compound & space group & case & functional & remark & mean distance from Fe to its 8 nearest neighbours [Å] \\
\hline
CrFeTe$_2$ & No. 51 & superlattice with 1/1 periodicity & PBEsol & not the ground state & 2.685 \\